Calculated properties

With MACE-MPA-0 (machine-learned potential), we obtain for a 2D slab of La2O2Bi2Se3S (remark: doubtful: the cell and its end members may not have kept one structure) a mixing enthalpy ΔH_mix with respect to LaOBiS2 and LaOBiSe2 in the same 2D structure of -12.80 meV per atom.